According to rVV10, H₆O₂ICl in R3m has an electron effective mass of 0.35 m0.

According to DFT-r2SCAN, the calcium indium oxide CaIn₂O₄ in P2₁/m has an electron effective mass of 0.33 m0.

At the DFT (LDA) level, the scandium indium yttrium nitride Sc₃In₂YN₆ in P2/m shows an electron effective mass of 0.28 m0.

According to r²SCAN+D3(BJ), Al₂S₂Se in C2/m has an electron effective mass of 0.59 m0.

At the r²SCAN+D3(BJ) level, Hf2SnS4Se2 in Cm shows an electron effective mass of 0.50 m0.

At the DFT-PBEsol level, MgB₂GeO₆ in R3̄ shows an electron effective mass of 1.05 m0.

At the BEEF-vdW level, the lithium indium chloride Li₂InCl₃ in Immm shows an electron effective mass of 0.62 m0.

According to DFT-r2SCAN, Ba2SrCaS4 in P2/m (remark: doubtful) has an electron effective mass of 0.45 m0.

At the DFT-r2SCAN level, the magnesium mercury sulfide Mg₂HgS₃ in Cc shows an electron effective mass of 0.26 m0.

According to DFT-r2SCAN, the francium silver bismuth bromide Fr₂AgBiBr₆ in Fm3̄m has an electron effective mass of 0.29 m0.

At the optB88-vdW level, KMgTlF4 in I4mm shows an electron effective mass of 0.61 m0.

At the TASK level, the magnesium thallium chloride MgTl₂Cl₄ in C2/m shows an electron effective mass of 0.85 m0.

At the DFT-r2SCAN level, the barium lutetium oxide Ba₃Lu₄O₉ in R32 shows an electron effective mass of 0.59 m0.

At the r²SCAN+D3(BJ)-ATM level, Cd₅S₂SeTe₂ in R3m shows an electron effective mass of 0.11 m0.

At the optPBE-vdW level, MgAgGaSe₂S in P1 shows an electron effective mass of 0.13 m0.

At the rVV10 level, La₄SeS₃At₄ in Cm shows an electron effective mass of 1.55 m0.